Simulation summary

r2SCAN+SOC gives NaBaZr2O6 [P4/mmm] (on the lattice of NaBaNb2O6) a density of states within about 0.2 eV of the Fermi energy of 0.652 states/eV per atom.
AM05+SOC gives Ti2Ni3 [C2/m] a density of states within about 0.2 eV of the Fermi energy of 0.963 states/eV per atom.
LDA predicts that MoGe [Cmcm] has a density of states within about 0.2 eV of the Fermi energy of 0.597 states/eV per atom and a Fermi velocity averaged over the Fermi surface of 3.590 10⁵ m/s.
LDA gives gamma-CuTi (+4.5% shear strain between [100] and [001]) a density of states within about 0.2 eV of the Fermi energy of 0.620 states/eV per atom and a Fermi velocity averaged over the Fermi surface of 3.783 10⁵ m/s.
PBEsol predicts that SnPd [P6_3/mmc] has a density of states within about 0.2 eV of the Fermi energy of 0.467 states/eV per atom and a Fermi velocity averaged over the Fermi surface of 8.101 10⁵ m/s.
PBEsol gives Sr2Hg4AlInSi2 [C2] a density of states within about 0.2 eV of the Fermi energy of 0.255 states/eV per atom, a Hill shear modulus of 24.63 GPa, a Hill-averaged Young's modulus of 64.60 GPa, a Poisson's ratio (Hill) of 0.311, a speed of sound (longitudinal, polycrystalline) of 3.276 km s⁻¹ and a transverse sound velocity v_t of the polycrystalline aggregate of 1.714 km s⁻¹.
LDA predicts that Pd2PtMg [P4/mmm] (+1% biaxial strain in the (001) plane) has a density of states within about 0.2 eV of the Fermi energy of 0.973 states/eV per atom, a Fermi velocity averaged over the Fermi surface of 3.785 10⁵ m/s, a strain energy per atom of 1.243 meV atom⁻¹ and a mean biaxial stress (tension positive) of 1.294 GPa.
PBEsol predicts that Zn2Y3Sr [P4/mmm] has a density of states within about 0.2 eV of the Fermi energy of 1.338 states/eV per atom, a Hill shear modulus of 24.45 GPa, a Hill-averaged Young's modulus of 60.79 GPa, a C11 of 72.18 GPa, a C12 of 24.96 GPa and a C13 of 25.82 GPa.
rVV10 gives rock-salt hafnium(IV) carbide (+1.5% uniaxial strain along [110], other dimensions held) a density of states within about 0.2 eV of the Fermi energy of 0.143 states/eV per atom, a direction-averaged Drude plasma frequency of 3.498 eV, an orientation-averaged ρλ product of 27.61 10⁻¹⁶ Ω m², a strain energy per atom of 3.975 meV atom⁻¹ and a uniaxial normal stress (compression negative) of 6.707 GPa.
AM05 predicts that epsilon-FeSi-type nickel monosilicide has a density of states within about 0.2 eV of the Fermi energy of 0.329 states/eV per atom.
LDA gives NaSrBa2 [Cmmm] (on the lattice of Ba2SrCa) a density of states within about 0.2 eV of the Fermi energy of 1.274 states/eV per atom.
HSE06 predicts that CuPd2Mg3 [P4/mmm] has a density of states within about 0.2 eV of the Fermi energy of 0.304 states/eV per atom.